{"formula": "CH3CH(CH3)O* dissociation to CH3C(CH3)O* + H* on the TiN(100) surface exposing both N and Ti", "xc": "harmonic transition-state theory on RPBE//rev-vdW-DF2", "log10(k_1/s⁻¹), forward step, T = 200 °C": -2.5, "log10(k_1/s⁻¹), forward step, T = 300 °C": 0.2, "log10(k_1/s⁻¹), forward step, T = 400 °C": 2.1, "log10 k_b (s⁻¹ per site, unit coverages) at 300 °C": 13.1}
{"formula": "TaRu", "sg": "P4/mmm", "case": "r2SCAN structure", "xc": "HSE06", "remark": "the lattice has imaginary phonons at 295 K in one or more functionals", "resistivity–mean free path product for transport along a, constant-λ approximation [×10⁻¹⁶ Ω m²]": 7.66, "resistivity–mean free path product for transport along c, constant-λ approximation [×10⁻¹⁶ Ω m²]": 4.89, "resistivity scaling figure of merit ρλ (constant-λ approximation, from orientation-averaged σ) [×10⁻¹⁶ Ω m²]": 6.45}
{"formula": "W", "sg": "Im-3m", "case": "F trapped at a vacancy, vacancies in equilibrium, under 1 bar each of HF and H2, if no compound forms", "xc": "PBEsol on rescaled r²SCAN geometries", "remark": "not checked against measurements", "log10 of the equilibrium concentration of dissolved F in atoms per host atom at 100 °C": -70.0, "log10 of the equilibrium concentration of dissolved F in atoms per host atom at 400 °C": -40.2, "log10 of the equilibrium concentration of dissolved F in atoms per host atom at 800 °C": -26.3}
{"formula": "hydroxyl-terminated α-Al2O3(0001), 15.3 bridging OH per nm²", "case": "reaction O-AlMe2* → O-Al(CH2)* + CH4 (hydrogen transfer between ligands; following O-H* + AlMe3 → O-AlMe2* + CH4; the grafted Al is bonded to one O and one OH of the surface), 1.37 nm² cell", "xc": "r²SCAN+rVV10", "remark": "not checked against measurements", "energy of reaction to the separated products [eV]": 2.05, "reaction energy with products still adsorbed [eV]": 1.85, "ΔE_des of the gaseous product [eV]": 0.20}
{"formula": "Cl interstitial in low-density amorphous InGaZnO4 (5.24 g/cm³)", "case": "at a site where it rests at charge -1 as a chloride ion, with Cl bonded to Zn at 2.31 Å, Zn at 2.36 Å, Fermi level at the conduction band minimum, against ½Cl2", "xc": "HSE06", "remark": "a learned potential made the glass; not checked against measurements; one site in one model", "E_form, charge state -1 [eV]": -1.59}
{"formula": "the reaction RhCp(CO)2* + O* → RhCp(CO)* + CO2* on Rh(111)", "xc": "rev-vdW-DF2", "remark": "this method missed its lab check; a lower path, on which other bonds change too, may exist", "E_act vs. separately adsorbed reactants [eV]": 1.31}
{"formula": "single ruthenium adatom on Co(0001) whose surface layer is a quarter Pd", "xc": "RPBE", "remark": "the added element's arrangement is assumed", "energy change on swapping places with a surface atom [eV]": -0.037}
{"formula": "gaseous Mo(OH)", "case": "name: hydroxomolybdenum", "xc": "ωB97X-D3(BJ)", "harmonic wavenumber of normal mode 1 of 3 in order of increasing frequency [cm-1]": 639, "harmonic wavenumber of normal mode 2 of 3 in order of increasing frequency [cm-1]": 653, "harmonic wavenumber of normal mode 3 of 3 in order of increasing frequency [cm-1]": 3883}